Within r2SCAN on r2SCAN+rVV10 geometries, one H2O molecule in FSG (SiOF) with 7 at.% F (modeled as Si36F8O68) (site of lowest insertion energy in one supercell, nearest atom of the unperturbed glass 2.54 Å from its center, tightest contact H–F 2.00 Å) (remark: not checked against measurements; the glass is a bond-switching model) is found to have an insertion energy (from the gas phase, negative when bound) of -0.37 eV.

Within HSE06-D3(BJ)//r2SCAN+rVV10, the etch step Cl(g) → Cl (on the site's own Si), with the surface's Si-Si and Si-Si (the named bond) parted (the first reaction of Cl• near the Si-Si back bond of (*Si)2SiCl2; once the site has reacted with 1 Cl2) on Si(111) with a full layer of Cl, one on each top Si atom (A = 1.15 nm² per surface cell) (remark: not checked against measurements; an adsorbed atom starts beneath the surface; includes the strain of a crowded layer; its electronic state is in doubt; without the halogen atom's spin-orbit coupling) is found to have a ΔE from the separated reactants to the product of -2.28 eV.

A freestanding 1.84-nm-thick (010)-oriented thin film of nickel monosilicide (space group Pnma, #62) (11 layers of atoms, upper face decorated with ordered nitrogen adatoms (3.5 nm⁻²), J ∥ [100], T = 300 K) was studied in RPBE on rescaled r2SCAN geometries (remark: not checked against measurements), where its Sharvin conductance per unit width with E_F shifted by -0.2 eV equals 11.1 G₀/nm, its Sharvin conductance per unit width with E_F shifted by -0.1 eV equals 10.8 G₀/nm, its Sharvin conductance per unit width with E_F shifted by +0.1 eV equals 11.9 G₀/nm and its Sharvin conductance per unit width with E_F shifted by +0.2 eV equals 12.5 G₀/nm.

A Si_{i} center in zincblende indium antimonide (under the most favourable growth conditions for the dopant, Δμ_Si = 0 eV relative to the elemental phase) was studied in r2SCAN+rVV10 with HSE06 band edges + a hydrogenic model with r2SCAN's band mass (remark: an unsure finite-size correction; a lower state may be missing; not checked against measurements), where its formation energy at the VBM for charge state +1 equals 2.26 eV and its formation energy at the VBM for charge state 0 equals 2.62 eV.

Within rev-vdW-DF2//r2SCAN+rVV10, butanal adsorbed on α-cristobalite SiO2(101) with 2.4 OSiMe3 and 2.4 OH per nm² (coverage 0.61 per nm², reacted: C5H11O (with CH3 from the surface, on Si)) (remark: not checked against measurements; one of several forms of this termination; other products may be lower) is found to have an adsorption energy of the reacted state relative to the gas-phase molecule (negative if exothermic) of -1.81 eV.

Within RPBE-D3//r2SCAN+rVV10, HCOOH adsorbed on the hydroxylated monoclinic HfO2 (-111) surface (2.3 terminal OH/nm² and 2.3 bridging OH/nm²) (molecular adsorbate, areal density 0.76 nm⁻²) (remark: not checked against measurements; at best metastable, as a reacted form is lower in r2SCAN+rVV10) is found to have an energy of adsorption, negative when adsorption is favorable of -1.08 eV.

Within RPBE-D3(0) on r2SCAN+rVV10 geometries, one He atom on free-standing pristine monolayer InSe (remark: r2SCAN+rVV10 missed its lab check on the few such cases measured) is found to have a physisorption energy E_phys (negative if exothermic) of -0.013 eV and a ΔE (in-pore well, vs. free gas) of 0.60 eV.

Within transition-state theory on HSE06-D3(BJ)//r2SCAN+rVV10 with a ωB97M-V cluster correction, the reaction Si-H* + TiCl4 → Si-TiCl3* + HCl (ligand exchange on a hydrogen-ended surface) on Si0.5Ge0.5 (100) (2x1, H termination, 1 H/dimer atom) (lateral cell area of 1.22 nm²) (remark: not checked against measurements; one random arrangement of the alloy) is found to have a log10(k/s⁻¹) from the adsorbed state at 300 °C of -1.2 and a log10(k/s⁻¹) from the adsorbed state at 400 °C of 0.9.

Within r2SCAN meta-GGA, the Σ3 (112) symmetric tilt grain boundary about the [1-10] axis in CsCl-type NiAl, with Mg substituting for Ni (solute coverage 1.24 atoms/nm²) (remark: not checked against measurements) is found to have an E_seg at the most stable site vs. the same site type in bulk NiAl (negative if bound) of -0.47 eV.

Within PBEsol ΔSCF on r2SCAN geometries, a vacancy of Ti in tetragonal SrTiO3 (space group I4/mcm) (charge -4, atom: Ti with 6 O at 1.78 to 2.05 Å, 3.9 Å from the defect) (remark: such values missed their lab check, which had only other elements) is found to have an E_B(Ti 2p) − E_B(Ti 2p, perfect crystal) of -0.40 eV.

An O atom (bonded to 2 Ga and 1 Zn; 1.61 Å from the defect) at an O vacancy holding two H (charge +2; as one H on metal and a hydroxyl; the missing O was bonded to 1 Ga and 2 Zn; nearest metals Ga at 1.8 Å, Zn at 2.5 Å, Zn at 2.8 Å, In at 3.1 Å and Ga at 3.7 Å) in low-density a-InGaZnO4 model with ρ = 4.75 g·cm⁻³ was studied in HSE06 on r2SCAN geometries (remark: such values missed their lab check; a learned potential made the glass), where its electric quadrupole coupling constant C_Q of the O-17 nucleus equals 4.05 MHz.

Within ωB97M-V//ωB97X-D3(BJ), the gas-phase dissociative ionization e⁻ + PtCl2(CO)2 → PtCl(CO)2 + Cl⁺ + 2 e⁻ (remark: not checked against measurements) is found to have a thermochemical threshold at 0 K of 16.31 eV.

the surface reaction cyclo[C(CH2CH3)CH2CH2CH2CH2](ads) → cyclo[C(CH2CH3)CH2CH2CH2CH](ads) + H(ads) on Ir(111) was studied in rev-vdW-DF2 (remark: not checked against measurements), where its energy of reaction with all species adsorbed separately equals -0.50 eV.

Within ωB97M-V/C-PCM//B3LYP-D4, Hf–N bond cleavage in Hf(OH)3-NHHf(OH)3 (a cluster model of an oxidized hafnium nitride surface) by H3PO4 in aqueous solution (with 3 more explicit water molecules and 1 mol dm⁻³ etchant, entering group attaches to the metal first, not the most favourable route found) (remark: this method missed its lab check; rough, as a constrained structure stands in for a saddle; the metal has fewer neighbors than in many solids, so may react far more easily than its film; the metal may hold too few waters; ωB97M-V's barriers on metals are below measured ones; forms with a further bridge, which can be much lower, were left out) is found to have an activation free energy at 25 °C (largest rise from the reactants or any earlier minimum) of 71.9 kJ mol⁻¹.

Within r2SCAN+rVV10, the reaction InMe3 → InMe2* + Me* (InMe3 = trimethylindium) at a full inhibitor layer of (dimethylamino)trimethylsilane (bound by SiMe3(NMe2) → SiC5H14N* + ½ H2; 2.0 per nm²), less one molecule per cell, on bare Mo(110) slab (slab cell with a surface area of 1.54 nm²) (remark: not checked against measurements; other bonds change too) is found to have a ΔE_r for forming the adsorbed products from the non-interacting reactants of -4.12 eV.

Within RPBE ΔSCF on r2SCAN+rVV10 geometries, a C atom (in C4F3; bonded to F and C, and to Si of the surface) of reacted hexafluorobutadiene (split into C4F3 (on Si and Ti) and 3 × F (on Ti)) on clean C54-TiSi2(001) (surface coverage 0.64 nm⁻²) (remark: not checked against measurements; the thin slab distorts; the surface is metastable, as it has a lower form; other products may be lower) is found to have a binding-energy shift ΔE_B of the C 1s level from that of C bound to 2 F and one C in gaseous C4F6 after addition of the adsorbate-free surface's work function φ of -6.99 eV.

Within HSE06 hybrid DFT, a W_{i} center in wurtzite gallium nitride (charge +3, spin 1/2, about Cs symmetry, nucleus: Ga with 4 N at 1.88 to 2.10 Å and 1 Ga at 2.49 Å, 3.75 Å from the atom with the most spin, mean of 2 alike) (remark: the isotropic part lacks core polarization) is found to have a ⁶⁹Ga isotropic hyperfine coupling of 27.1 MHz and a Ga-69 dipolar hyperfine constant A_dip (A∥ = A_iso + 2A_dip) of 1.39 MHz.

A Si atom (bonded to 3 Si at 2.31 to 2.38 Å; 0.0 Å from the defect's centre; 0.7 Å into the Si from the interface) at a Si dangling bond (backed by three Si, a centre of the Pb family) (charge -1; 0.7 Å into the Si from the interface) in a stack of SiO2 on Si(001) (model 3) was studied in HSE06 hybrid DFT (remark: one small model of the interface), where its IAO-derived net atomic charge q(Si) in the ground state equals -0.32 e.

Li_{Mg}-H_{i} in magnesium oxide (space group Fm-3m, #225) (ground-state structure at each charge state q) was studied in HSE06 hybrid DFT (remark: not checked against measurements), where its lowest principal elastic dipole moment at charge 0 (positive sign: defect expands the lattice) equals -0.9 eV, its median of the three elastic dipole tensor eigenvalues for the defect with charge 0 (positive when the crystal tends to expand) equals 1.6 eV and its maximum eigenvalue of the elastic dipole tensor P_ij for q = 0 (positive = expansive) equals 5.7 eV.

Within r2SCAN+rVV10, the reaction Mo(PhEt)2 → C16H19Mo* + H* (by C-H scission; Mo(PhEt)2 = bis(ethylbenzene)molybdenum) at a full inhibitor layer of aniline (bound by aniline → C6H6N* + ½ H2; 2.0 per nm²), less one molecule per cell, on bare W(110) (1.48 nm² cell) is found to have a q_Bader of the reacting W atom at the transition state of 0.30 e, a q_Bader of the reacting C atom at the transition state of -0.39 e and a q_Bader of the reacting H atom at the transition state of -0.16 e.

Within rev-vdW-DF2, the In_Si defect 0.6 Å beneath the Co/Si-terminated (100) surface of CoSi (indium relaxes away from the ideal site) is found to have a h_In above the clean-surface top atomic plane of 0.72 Å, an In off-centering distance of 1.37 Å, a d_min(In–Co) of 2.41 Å, a d_min(In–Si) of 2.78 Å, an In Bader charge of 0.38 e and a maximum displacement of the host atoms of 0.19 Å.

Pca2₁ ZrO2 with 6.25% Si on the cation sites ((111) film, -1% biaxial strain, Zr30Si2O64 SQS cell, homogeneous polarization switching via Pbcm with O crossing the cation planes) was studied in HSE06 on r2SCAN+rVV10 geometries (remark: not checked against measurements), where its polarisation switching barrier equals 179.4 meV per formula unit.

Within transition-state theory with Eckart tunneling on ωB97M-V//ωB97X-D3(BJ), the gas-phase reaction between HfCl4 and SiCl3 yielding HfCl3 and SiCl4 by abstraction (remark: not checked against measurements; strong spin-orbit coupling is left out) is found to have a log10 of the high-pressure-limit rate constant (cm³ molecule⁻¹ s⁻¹) at 100 °C of -19.7, a log10 of the high-pressure-limit rate constant (cm³ molecule⁻¹ s⁻¹) at 200 °C of -18.7, a log10 of the high-pressure-limit rate constant (cm³ molecule⁻¹ s⁻¹) at 300 °C of -18.0 and a log10 of the high-pressure-limit rate constant (cm³ molecule⁻¹ s⁻¹) at 400 °C of -17.5.

A surface Ru atom (bonded to H and 9 Ru, and to C of the adsorbate; level with the adsorbate-free surface's top heavy atom; one of 4 alike) beside intact adsorbed Pt(MeCp)Me3 on bare Ru(0001) (coverage 0.99 per nm²) was studied in r2SCAN+rVV10 (remark: partly dissociated, with a bond stretched by over 18%; at best metastable, as a reacted form is lower), where its ruthenium–hydrogen bond length equals 1.84 Å, its d_min(Ru–Ru) equals 2.57 Å, its maximum Ru–Ru bond length equals 2.81 Å and its interatomic distance of the Ru-C bond (substrate to adsorbate) equals 2.22 Å.

Within ωB97X-D3(BJ), gaseous Zr(OtBu)2⁻ (doublet, anion of: bis(tert-butoxo)zirconium) is found to have a stockholder (Hirshfeld) charge on Zr of -0.14 e, a Hirshfeld charge on each tert-butoxo ligand of -0.43 e, a Hirshfeld spin population ρ_spin(Zr) of 1.00 and a Hirshfeld spin population on each tert-butoxo ligand of 0.00.

Within scalar-relativistic r2SCAN, an isolated system of one neutral iridium atom and one neutral gold atom (for the lowest-energy unrestricted determinant found) is found to have a twice the total spin projection (2S_z) at 2 Å of 2, a twice the total spin projection (2S_z) at 2.2 Å of 2 and a twice the total spin projection (2S_z) at 2.4 Å of 2.

Within B3LYP-D4/C-PCM with no outer waters, the aqueous [TiO(C4H2O4)(H2O)3] complex (distorted octahedral, singlet, ligand bound by 2 carboxyl O; ligand, in any protonation state: maleate) is found to have a highest normal-mode frequency (harmonic) of 3837 cm-1.

Within r2SCAN + T-matrix and Boltzmann transport, Cd on C's site in 3C-SiC (space group F-43m) (charge +1, 3 unpaired electrons, no free-carrier scattering) (remark: this method missed its lab check on dopants that give free carriers; the defect's scattering is probably a little low; leaves out scattering by the defect's spin or reorientation; may not be converged in the phonon mesh) is found to have a lattice thermal conductivity (LTC) with 1 × 10^17 defects/cm^3 at T = 300 K of 502 W m-1 K-1, a lattice thermal conductivity at 300 K for a defect concentration of 1 × 10¹⁸ cm⁻³ of 487 W m-1 K-1, a 300 K lattice thermal conductivity at a defect density of 1E19 cm-3 of 397 W m-1 K-1 and a lattice thermal conductivity κ_L (300 K, 1e20 defects/cm³) of 184 W m-1 K-1.

Within ωB97M-V//ωB97X-D3(BJ), the gas-phase dissociation InMe2(hfac)⁺ → InMe(hfac) + CH3⁺ (hfac: hexafluoroacetylacetonato) (remark: not checked against measurements) is found to have an energy of dissociation at 0 K of 3.73 eV.

Within r2SCAN meta-GGA, a freestanding 1.53-nm-thick (111)-oriented thin film of cobalt disilicide (space group Fm-3m, #225) (15-atomic-layer slab, Si-terminated on both sides, unrelaxed spacing of 0.77 Å to the subsurface Co layer, T = 300 K, transport along [10-1], projected onto atomic spheres) is found to have a relative contribution of atomic layer 7 from the top (silicon) to the ballistic conductance of 1.7 % and a relative contribution of atomic layer 8 from the top (cobalt) to the ballistic conductance of 13.8 %.

Within DFT (PBEsol), a Pt_{Si} center in β-silicon nitride (net charge -4, off-centre Pt in the optimised geometry) is found to have a minimum principal value of the onsite force-constant tensor Φ_ii of the platinum atom of 8.7 eV/Å², an on-site force constant of Pt along the intermediate principal axis of 17.6 eV/Å² and a Pt self-force constant along the stiffest principal axis of 35.9 eV/Å².

Within optB88-vdW//rev-vdW-DF2, the surface reaction SiH_ad → H_ad + Si_ad on the Ni termination of δ-Ni2Si(100) (unit cell with b < a < c) (remark: not checked against measurements; the surface itself rearranges) is found to have an energy of reaction with all species adsorbed separately of 0.01 eV.